Calculated properties

Calculations on intermetallic ZrAgZn (10-12) (#194) with r2SCAN yield a surface energy σ of 1.45 J/m2. Calculations on Si2Se3 (#62) with r²SCAN+rVV10 yield a mean atomic volume of 22.7 A^3/atom. With r2SCAN, we obtain for Mg(OH)F (001) (#62) a surface energy σ of 0.59 J/m2. Calculations on YBi2O4Br (#123) with r²SCAN+rVV10 yield a crystallographic density D_x of 7.90 g cm⁻³, an energy above the convex hull of competing phases of -83 meV atom⁻¹ and a cohesive energy of the solid of 5.02 eV/atom. With r2SCAN, we obtain for the lead scandium selenide PbSc4Se3 (#139) a mean atomic volume of 22.0 A^3/atom. Calculations on ZnGaAsS (#160) with r2SCAN yield a wavenumber of the strongest IR band of 241 cm⁻¹, an IR intensity of the strongest mode of 375 km/mol per formula unit, a total integrated infrared absorption intensity per unit volume of 12.51 km/mol per Å³, a relative contribution of the strongest band to the total infrared intensity of 35 % and a frequency of the highest optical mode at q = 0 neglecting LO–TO splitting of 308 cm⁻¹. With HSE06's gap, shifted by Allen-Heine-Cardona theory (r²SCAN) and a learned potential's expansion (of a structure that only it relaxed), we obtain for the calcium cadmium nitride Ca2CdN2 (#139) a renormalized bandgap at 300 K with phonons from r²SCAN of 0.73 eV. Calculations on ThRu3C (Pm-3m) with Ziman's formula (on r²SCAN's electron-phonon coupling, with PBEsol's spin-orbit correction) yield a temperature coefficient of the phonon-limited resistivity at 300 K (r2SCAN, with any spin-orbit correction) of 0.368 % per K. Calculations on intermetallic MnAuSn (311) (#216) with r2SCAN yield a surface energy σ of 1.08 J/m2. Calculations on the ruthenium gallium germanide Ru3GaGe2 (#123) with r2SCAN yield a ρ_ph(300 K) along the best-conducting direction (r2SCAN) of 6.78 μΩ·cm. Calculations on the (151) surface of Sc2Ir3Al (Cmmm) with r2SCAN yield a surface energy σ of 2.20 J/m2. Experiment gives MnMoO4 (C2/m) a refractive index of 2.11 (mean index, strongly birefringent). With r²SCAN+U with independent particles and HSE06's gap, at long wavelengths, we obtain for wolframite-type MnMoO4 (gap: HSE06, wavelength: 365, thickness: 500) a static refractive index in the independent-particle approximation of 2.48 and a long-wavelength birefringence in the independent-particle approximation of 0.273.